Crystal  System  Theory  Remark  Result
H-terminated diamond(111), with one H on each top C atom  ordered monolayer of the alkyne C6H10 (C-H* + R-C≡CH → C-CH=CHR*, R = butyl), areal density 3.65 nm⁻², 1-molecule supercell  BEEF-vdW on rev-vdW-DF2 geometries  this kind of calculation missed its lab check; such changes were mostly too negative  change in work function on coating (the step in the vacuum level, with no band bending) -0.44 eV
bare (100) surface of TiN  ordered monolayer of the alcohol C18H38O (R-OH → RO* + ½ H2, R = octadecyl), areal density 3.2 nm⁻², 2-molecule supercell  BEEF-vdW on rev-vdW-DF2 geometries  this kind of calculation missed its lab check; such changes were mostly too negative  change in work function on coating 0.31 eV
bare tetragonal SrTiO3(001), TiO2-ended  ordered monolayer of the sulfonic acid C18H38O3S (R-SO3H → RSO3* + H*, R = octadecyl, H* on a surface anion), areal density 3.3 nm⁻², 1-molecule supercell  optB88-vdW on rev-vdW-DF2 geometries  this kind of calculation missed its lab check; such changes were mostly too negative  change in work function on coating (the step in the vacuum level, with no band bending) -1.16 eV
clean Ir(111)  ordered monolayer of the alcohol C10H5F17O (R-OH → RO* + ½ H2, R = 1H,1H,2H,2H-perfluorodecyl), areal density 2.62 nm⁻², 1-molecule supercell  rev-vdW-DF2  this kind of calculation missed its lab check; such changes were mostly too negative  change in work function on coating -0.31 eV
bare RuAl(110)  ordered monolayer of the alkyne C6H10 (R-C≡CH → RCC* + ½ H2, R = butyl), 3.19 molecules per nm², 2 per cell  r2SCAN+rVV10 on rev-vdW-DF2 geometries  this kind of calculation missed its lab check; r2SCAN+rVV10's magnetism here may be an artefact; such changes were mostly too negative  change in work function on coating -1.22 eV
clean Ta(110)  ordered monolayer of the carboxylic acid C12H22O2 (R-COOH → RCOO* + ½ H2, R = undec-10-enyl), areal density 4.35 nm⁻², 1-molecule supercell  optB88-vdW on rev-vdW-DF2 geometries  this kind of calculation missed its lab check; such changes were mostly too negative; noisy by about 0.05 eV; a carboxylate has bent over, and binds through its carbon too  change in work function on coating -1.19 eV
clean Cu(110)  ordered monolayer of the thiol C4H10S (R-SH → RS* + ½ H2, R = butyl), areal density 5.58 nm⁻², 1-molecule supercell  BEEF-vdW on rev-vdW-DF2 geometries  this kind of calculation missed its lab check; without the metal adatoms that real thiolates bind; such changes were mostly too negative; a thicker slab binds a little more weakly  change in work function on coating -0.51 eV
bare GaN(10-10)  ordered monolayer of the phosphonic acid C4H11O3P (R-PO(OH)2 → RPO3H* + H*, R = butyl, H* on a surface anion), 2.43 molecules per nm², 2 per cell  r2SCAN+rVV10 on rev-vdW-DF2 geometries  this kind of calculation missed its lab check; such changes were mostly too negative; protons moved, so the layer isn't quite the equation's product  change in work function on coating (the step in the vacuum level, with no band bending) 0.62 eV
bare rutile TiO2(110)  ordered monolayer of the thiol C11H25NS (R-SH → RS* + H*, R = 11-aminoundecyl, H* on a surface anion), 3.49 molecules per nm², 2 per cell  r2SCAN+rVV10 on rev-vdW-DF2 geometries  this kind of calculation missed its lab check; sensitive to the slab's thickness; such changes were mostly too negative; protons moved, so the layer isn't quite the equation's product  change in work function on coating (the step in the vacuum level, with no band bending) -1.33 eV
clean Co(0001)  ordered monolayer of the thiol C6H5F9S (R-SH → RS* + ½ H2, R = 1H,1H,2H,2H-perfluorohexyl), areal density 3.17 nm⁻², 1-molecule supercell  r2SCAN+rVV10 on rev-vdW-DF2 geometries  this kind of calculation missed its lab check; such changes were mostly too negative  change in work function on coating -0.78 eV
clean Ni(111)  ordered monolayer of the carboxylic acid C12H25NO2 (R-COOH → RCOO* + ½ H2, R = 11-aminoundecyl), areal density 5.5 nm⁻², 2-molecule supercell  BEEF-vdW on rev-vdW-DF2 geometries  this kind of calculation missed its lab check; such changes were mostly too negative  change in work function on coating -2.07 eV
clean Al(111)  ordered monolayer of the alkyne C20H38 (R-C≡CH → RCC* + ½ H2, R = octadecyl), areal density 3.63 nm⁻², 1-molecule supercell  rev-vdW-DF2  this kind of calculation missed its lab check; such changes were mostly too negative; a thicker slab binds a little more weakly  change in work function on coating -1.22 eV